First-principles data

polar orthorhombic ZrO2 (space group 29) with cation-site Ba at 3.12% and compensating O vacancies on 1.56% of the O sublattice, (001) film at +1% biaxial strain, one quasi-random Zr31BaO63 cell, uniform polarization reversal through the tetragonal structure | GGA-PBEsol (remark: not checked against measurements; the tetragonal structure is no minimum here, so the path may pass by others) | energy difference between the reversed and initial states at fixed dopant positions 36.5 meV per formula unit | switched charge density along c divided by two (Ps) 44.7 μC cm⁻²
polar orthorhombic Hf0.5Zr0.5O2 (space group 29) with cation-site Be at 3.12% and compensating O vacancies on 1.56% of the O sublattice, stress-free, one quasi-random Zr16Hf15BeO63 cell, uniform polarization reversal with the polar and spacer layers swapping roles | r²SCAN (remark: not checked against measurements) | energy difference between the reversed and initial states at fixed dopant positions 4.3 meV per formula unit | switched charge density along c divided by two (Ps) 45.5 μC cm⁻²
HfO2:(Y,F) in the polar Pca2₁ phase, 6.25% cation-site Y and 3.12% anion-site F, stress-free, one quasi-random Hf30Y2O62F2 cell, uniform polarization reversal with the polar and spacer layers swapping roles | DFT-LDA (remark: not checked against measurements) | energy difference between the reversed and initial states at fixed dopant positions 37.6 meV per formula unit | switched charge density along c divided by two (Ps) 53.8 μC cm⁻²
Ti-substituted Pca2₁ Hf0.5Zr0.5O2, 6.25% of cation sites, stress-free, one quasi-random Hf15Zr15Ti2O64 cell, uniform polarization reversal with the polar and spacer layers swapping roles | r²SCAN (remark: not checked against measurements) | energy difference between the reversed and initial states at fixed dopant positions 0.0 meV per formula unit | switched charge density along c divided by two (Ps) 50.4 μC cm⁻²
polar orthorhombic Hf0.25Zr0.75O2 (S.G. 29, Pca21), 4.69% O site vacancies, uncompensated, stress-free, one quasi-random Zr24Hf8O61 cell, uniform polarization reversal with the polar and spacer layers swapping roles | GGA-PBEsol (remark: not checked against measurements; an electronic state is unsure) | energy difference between the reversed and initial states at fixed dopant positions 21.2 meV per formula unit
magnesium- and titanium-codoped wurtzite AlN, with 25% and 25% of cation sites occupied, respectively, stress-free, one quasi-random Al24Mg12Ti12N48 cell, uniform polarization reversal through the layered hexagonal structure | r²SCAN (remark: not checked against measurements) | energy difference between the reversed and initial states at fixed dopant positions 10.6 meV per formula unit | switched charge density along c divided by two (Ps) 115.4 μC cm⁻²
polar orthorhombic (Pca21) Hf0.5Zr0.5O2 with Y on 3.12% of the cation sites and Ta on 3.12% of the cation sites, stress-free, one quasi-random Hf15Zr15YTaO64 cell, uniform polarization reversal with the polar and spacer layers swapping roles | DFT-LDA (remark: not checked against measurements) | energy difference between the reversed and initial states at fixed dopant positions -0.3 meV per formula unit | switched charge density along c divided by two (Ps) 56.3 μC cm⁻²
HfO2:Si in the polar orthorhombic phase at 6.25% cation substitution, the dopants filling adjacent (010) cation planes in turn, stress-free, Hf30Si2O64 cell, uniform polarization reversal through the tetragonal structure | r²SCAN (remark: not checked against measurements) | energy difference between the reversed and initial states at fixed dopant positions 0.4 meV per formula unit | switched charge density along c divided by two (Ps) 30.5 μC cm⁻²
polar orthorhombic ZrO2 (space group 29) with cation-site Sr at 3.12% and compensating O vacancies on 1.56% of the O sublattice, (001) film at +1% biaxial strain, one quasi-random Zr31SrO63 cell, uniform polarization reversal with the polar and spacer layers swapping roles | r²SCAN (remark: not checked against measurements) | energy difference between the reversed and initial states at fixed dopant positions 15.9 meV per formula unit | switched charge density along c divided by two (Ps) 42.8 μC cm⁻²
polar orthorhombic HfO2 (space group 29) with cation-site Be at 3.12% and compensating O vacancies on 1.56% of the O sublattice, stress-free, one quasi-random Hf31BeO63 cell, uniform polarization reversal with the polar and spacer layers swapping roles | DFT-LDA (remark: not checked against measurements) | energy difference between the reversed and initial states at fixed dopant positions -4.3 meV per formula unit | switched charge density along c divided by two (Ps) 50.4 μC cm⁻²
polar orthorhombic (Pca2_1) ZrO2, La on 6.25% of cation sites, Ge on 3.12% of cation sites, compensating O vacancies on 1.56% of O sites, stress-free, one quasi-random Zr29La2GeO63 cell, uniform polarization reversal through the tetragonal structure | GGA-PBEsol (remark: not checked against measurements) | energy difference between the reversed and initial states at fixed dopant positions 17.0 meV per formula unit | switched charge density along c divided by two (Ps) 43.2 μC cm⁻²
polar orthorhombic (Pca21) ZrO2 with uncompensated vacancies on 6.25% of the O sites, stress-free, Zr32O60 cell, uniform polarization reversal with the polar and spacer layers swapping roles | r²SCAN+rVV10 (remark: not checked against measurements; an electronic state is unsure; a structure wasn't relaxed in its final electronic state; a structure has almost no gap, so the k-mesh may be too coarse) | energy difference between the reversed and initial states at fixed dopant positions 32.6 meV per formula unit